* amorphous InGaZnO4, 11 non-hydroxyl O atoms (those within 4 Å of the defect) at interstitial H (charge -1; as a hydroxyl; nearest metals Ga at 2.4 Å, In at 2.5 Å, In at 2.7 Å, In at 2.9 Å and In at 3.1 Å): r²SCAN (remark: not checked against measurements; a learned potential made the glass; metals trap two of the electrons, and in HSE06 such forms are almost never as stable as charge +1; includes a lasting rearrangement of the glass; without the cell's charged background, about 0.2 eV higher per unit of positive charge) average initial-state O 1s BE shift vs. the same atoms in the defect-free cell 0.10 eV